DFT results

| formula | symmetry | case | functional | lattice constant a [Å] | lattice constant b [Å] | lattice constant c [Å] | density [g/cm³] | mean distance to the nearest neighbour [Å] | shortest distance from Br to its first shell of neighbours [Å] | observed |
|---|---|---|---|---|---|---|---|---|---|---|
| GaBr2 | #12 | at 3 GPa | r2SCAN+rVV10 | 9.380 | 6.891 | 5.249 | 4.610 | 2.351 | 2.303 | GaBr2 (phase not stated) at ambient pressure: density = 3.471 g/cm³ |